{"compound": "amorphous SiO2 with 4.1 OH per nm²", "system": "bis(cyclopentadienyl)ruthenium adsorbed on a full inhibitor layer of (dimethylamino)trimethylsilane (bound by SiMe3(NMe2) + H* → SiC3H9* + C2H7N; 2.8 per nm²), less one molecule per cell,, 1.45 nm² cell", "method": "HSE06-D3(BJ)//r²SCAN+rVV10", "remark": "not checked against measurements; one patch of a glass that a learned potential made; the slab has a lower form", "molecular adsorption energy (negative if bound) [eV]": -0.78}